Crystal; Space group; Method; Modulus of rigidity [GPa]; Young's modulus (Y) [GPa]
MnTi2O4; Pnnm; r2SCAN meta-GGA; 56; 151